Within DFT (PBEsol), Nb_4 cluster adsorbed on Rh(111) (lowest-energy flat-lying configuration) is found to have a d_min(Nb-Nb) in the cluster of 2.82 angstrom, a shortest interatomic distance to Rh in the surface of 2.32 angstrom, a Σq_Bader over the cluster atoms of 2.71 e, a total Hirshfeld spin moment of the cluster of 0.6 μB and a cluster adhesion energy referenced to the unrelaxed gas-phase cluster in its supported shape (positive means bound) of 19.12 eV. Within r2SCAN+rVV10, a 6-atom Nb cluster on TiN(111) terminated by a complete NH layer at the positions of the next N layer (lowest-energy flat-lying configuration) (remark: an idealized termination; the flat form isn't level) is found to have a d_min(Nb-Nb) in the cluster of 2.34 angstrom, a shortest interatomic distance to N in the surface of 2.00 angstrom, a Σq_Bader over the cluster atoms of 4.05 e, a total Hirshfeld spin moment of the cluster of 1.2 μB and a cluster adhesion energy referenced to the unrelaxed gas-phase cluster in its supported shape (positive means bound) of 9.78 eV. Nb_3 on H-terminated Si(100)-(2×1), one H per dimer atom (lowest-energy structure found, surface reactions included) was studied in r2SCAN+rVV10 (remark: an atom lies within the surface; it reacts with the surface, and a lower structure may well be missing), where its d_min(Nb-Nb) in the cluster equals 2.57 angstrom, its shortest interatomic distance to H in the surface equals 1.86 angstrom, its Σq_Bader over the cluster atoms equals 3.17 e, its total Hirshfeld spin moment of the cluster equals 0.4 μB and its cluster adhesion energy referenced to the unrelaxed gas-phase cluster in its supported shape (positive means bound) equals 9.96 eV.